Simulation summary

actinium aluminum oxide AcAlO₃ in No. 221, (211)-oriented surface by r2SCAN → surface energy σ 1.55 J m⁻²
CSe₂(112) in No. 122 by r2SCAN+rVV10 (remark: may be polar) → surface energy σ 0.30 J m⁻²